Computed values

| Compound | Symmetry | System | Theory | Result |
|---|---|---|---|---|
| Gd4IrTe3 | R-3m | - | r2SCAN+rVV10 | magnetic moment per atom 0.00 μB/atom |
| Ca5MgMn11BeP12 | P1 | - | HSE06 | theoretical band gap Eg 1.40 eV |
| PtGeSbS4Cl3 | P-1 | - | r2SCAN+rVV10 | magnetic moment per atom 0.00 μB/atom |
| Zr3O | P321 | - | r2SCAN | ρ 6.67 g/cm3; energy relative to the most stable decomposition products 64 meV/atom; cohesive energy 6.43 eV/atom; DOS at EF 0.41 per eV per atom |
| HgAg2GeTe2Se2 | C2 | - | HSE06 | theoretical min. direct gap 0.58 eV |
| cesium uranate | Pbam | - | r2SCAN+rVV10 | average volume per atom 20.8 Å³ per atom |
| OsIr2 | P3112 | - | r2SCAN+rVV10 | magnetic moment per atom 0.00 μB/atom |
| InPd | P213 | H in an interstitial position | r2SCAN | binding energy of a single interstitial H atom -0.25 eV; relaxation volume of one H interstitial 3.2 Å^3; ΔM_tot of the cell on adding one H atom 0.00 μB |
| NbNaTe2 | P-6m2 | - | HSE06 | theoretical band gap Eg 0.69 eV |
| Sr7Al2Se9 | P312 | - | r2SCAN+rVV10 | magnetic moment per atom 0.00 μB/atom |
| PrPt | Pnma | (101) surface | r2SCAN | surface energy per unit area 1.12 J m-2 |
| Cu2Sc2O5 | Pna21 | - | r2SCAN+U+rVV10 | maximum local magnetic moment 0.67 μB; magnetisation μ0M 0.00 T; energy advantage of parallel spin alignment over the best alternative arrangement -1 meV per magnetic atom |
| SnCa2Br6 | R-3m | - | r2SCAN+rVV10 | B0 16 GPa |
| Au3CuHf4 | Pmm2 | - | PBEsol | average volume per atom 18.1 Å³ per atom |
| ZnOs3Ca2 | P63/mmc | - | LDA | ρ 11.62 g/cm3; energy relative to the most stable decomposition products 111 meV/atom; DOS at EF 0.84 per eV per atom |
| Nb2Ca4O9 | P-3c1 | no spin | r2SCAN | average volume per atom 13.4 Å³ per atom |
| KCuU2V2O12 | Pc | N on O's site | r2SCAN, against HSE06's band edges | deepest defect level measured from the nearest band edge 0.64 eV; depth of the impurity acceptor level above the top of the valence band 0.64 eV |
| Ca2Y3Ge3 | P63/mcm | - | r2SCAN | average formation energy E_f for a vacancy set 2.07 eV |
| Bi3Tl5O | I4/mcm | - | r2SCAN+rVV10 | average volume per atom 28.6 Å³ per atom |
| YSI | R3m | - | HSE06+D3 | enthalpy of formation -2.00 eV/atom |
| InZr4C2 | P63/mmc | (20-21)-oriented surface | r2SCAN | work function Φ 3.52 eV |
| MgInSbTe | Pmn21 | - | r2SCAN+rVV10 | magnetic moment per atom 0.00 μB/atom |
| BeOsMo | Ima2 | - | r2SCAN | average volume per atom 12.2 Å³ per atom |
| GeSi35C36 | P3m1 | neutral vacancy on the Si sublattice, Si-rich | r2SCAN | energy of formation 4.82 eV |
| SrBaSiO4 | Pnma | - | r2SCAN+U ΔSCF, scaled to measurement | est. first 4f-to-5d transition energy of Ce(III) in absorption 3.93 eV |
| Sn5In2Zn5N12 | Pc | - | r2SCAN+rVV10 | shear modulus μ 66 GPa; elastic modulus (E) 173 GPa |
| Ni2Pt | Cmcm | - | r2SCAN | ρ 14.07 g/cm3; energy relative to the most stable decomposition products 7 meV/atom; cohesive energy 5.09 eV/atom; DOS at EF 1.10 per eV per atom |
| Co2Fe3Y | P6/mmm | - | r2SCAN | shear modulus μ 65 GPa; elastic modulus (E) 168 GPa |
| W4C3O2 | R-3m | - | r2SCAN | magnetic moment per atom 0.00 μB/atom |
| Pt6RhGe | Fm-3m | - | r2SCAN | B0 252 GPa |
| YBaO2 | P63/mmc | - | r2SCAN+rVV10 | average volume per atom 17.1 Å³ per atom |
| Ba2LaReO6 | I4/m | - | r2SCAN | theoretical band gap Eg 0.00 eV |